| crystal | symmetry | case | method | result |
|---|---|---|---|---|
| Ba$_4$CuN$_3$ | P2$_1$/c, no. 14 | - | r2SCAN+rVV10 | E$_f$ -0.56 eV per atom |
| Th$_3$SeS$_2$ | I4/mmm, no. 139 | - | r2SCAN | shear modulus G 37 GPa; Young's modulus E 99 GPa |
| LuYCo2C2 | P-4m2 | (001) surface | r2SCAN | work function φ 2.63 eV |
| LaRh2Ga2 | P4/nmm | (103) surface | r2SCAN | surface formation energy 1.33 J/m2 |